Computed values

PBEsol gives perovskite SrZrO₃ with 2 N substituting for O and 1 O vacancy per 8 formula units (lowest-energy configuration found, zero stress, space group P1, pseudocubic axes with a ≤ b ≤ c) (remark: the same calculation in PBEsol on the r2SCAN+rVV10 structure missed its lab check) an optical dielectric constant along the a axis of 4.74, an ε∞ (E ∥ b) of 4.92 and a c-axis electronic dielectric constant of 5.02.